Simulation summary

The C$_\text{Ge}^{×}$ defect in tetragonal Si$_2$CGe (P-4m2) (supercell size: 32 atoms, reference: pure elements) was studied in PBE, where its formation energy equals -0.62 eV.

Within LDA, the Vac$_\text{In}^{×}$ defect in CuAu-ordered InGaSb$_2$ (P-4m2) (supercell size: 32 atoms, reference: pure elements) (remark: doubtful: it includes the strain energy of another functional's geometry) is found to have a formation energy of 1.84 eV.

Within PBEsol, the As$_\text{P}^{×}$ defect (site 3 of 3) in monoclinic Ta$_2$Mo$_2$AsP$_3$ (Cm) (supercell size: 24 atoms, reference: pure elements) is found to have a formation energy of 0.86 eV.

The Sb$_\text{i}^{×}$ defect in monoclinic LiSbSe$_2$ (P2$_1$/m) (supercell size: 32 atoms, reference: pure elements) was studied in PBEsol (remark: doubtful: it includes the strain energy of another functional's geometry), where its formation energy equals 0.87 eV.